According to r2SCAN+rVV10, LiDy$_2$TaO$_6$ (space group P2$_1$/c) has a bulk modulus B$_0$ of 124 GPa.
At the r2SCAN+rVV10 level, MgZnSb$_4$ (space group P2$_1$/c) shows a bulk modulus B$_0$ of 39 GPa.
At the r2SCAN meta-GGA level, KMgBr3 (space group R-3) shows a bulk modulus B$_0$ of 22 GPa.
At the r2SCAN meta-GGA level, TiWSi$_4$ (space group P4/mmm) shows a bulk modulus B$_0$ of 186 GPa.